{"formula": "cubic RuSi (ruthenium silicide)", "sg": "Pm-3m", "case": "vacancy-assisted osmium migration, Ru-site species + V_Ru pair, chemical-potential range cut off by elemental precipitation or spontaneous vacancies, stability against other compounds not imposed", "xc": "RPBE on r2SCAN geometries", "remark": "the same calculation in r2SCAN missed its lab check; sensitive to the numerical settings; diffusion in real samples may be far faster", "E_a for diffusion, equilibrium c_v, Ru-rich [eV]": 5.28, "E_a for diffusion, equilibrium c_v, Si-rich [eV]": 4.81}